{"formula": "monoclinic HfO₂", "case": "Nb_Hf–Si_Hf, charge -1, spin 1, about C1 symmetry, nucleus: Nb with 7 O at 2.10 to 2.31 Å, part of the defect and with the most spin", "xc": "PBEsol on HSE06 geometries", "remark": "transition-metal guests' couplings missed their lab check; much of the isotropic part may be the PAW potential's error; the PAW potential put a test molecule's isotropic part far off; the orbital term is left out, and may be large", "isotropic HFCC of niobium-93 [MHz]": -121}
{"formula": "hydrogen-passivated Si₀.₅Ge₀.₅(100)-2×1 surface with a single H bonded to every dimer atom", "case": "etch step (*Si)GeH3 → *SiH + GeH2(g) (GeH2 leaving; once the site has reacted with 2 H2), at the Ge initially coordinated to three H (1.53, 1.53, 1.54 Å) and one Si (2.40 Å), cleavage of its 1.53 and 2.40 Å bonds, 1.22 nm² surface cell", "xc": "r2SCAN+rVV10", "remark": "its k-points omit Γ, so the gap may be too wide; one random arrangement of the alloy", "E_HOMO (slab, before reaction, vs. vacuum) [eV]": -5.11, "lowest unoccupied orbital energy of the initial slab on the absolute vacuum scale [eV]": -3.30}